Simulation summary

1. Al1 As1 Ga1 P1 (space group R3m, no. 160): hybrid DFT (HSE06) net spin moment 0.00 μB per atom
2. germanium disulfide (space group P2_1/c, no. 14): HSE06+D3 net spin moment 0.00 μB per atom
3. O4 S1 Si1 (space group P2_1/c, no. 14): DFT (r2SCAN) net spin moment 0.00 μB per atom
4. Al1 Ga1 Sb4 Te5 Zn6 (space group P2_1, no. 4): r2SCAN+rVV10 net spin moment 0.00 μB per atom